According to r2SCAN meta-GGA, a (010) slab of CdHgZn2Te4 (space group Cm) (8.8 Å film) has a surface energy σ of 0.20 J/m^2.
At the SevenNet-0 (machine-learned potential) level, a (11-20) slab of Cd2Zn2Se3Te (space group R3m) (10.5 Å film) shows a surface energy σ of 0.24 J/m^2.
At the PET-OMat-S (machine-learned potential) level, a (10-10) slab of Sc6MnAs2 (space group P-62m) (6.2 Å film) shows a surface energy σ of 0.94 J/m^2.
At the MEAM (force field) level, a (100) slab of Pt2Cu (space group Pnma) (7.6 Å film) shows a surface energy σ of 2.08 J/m^2.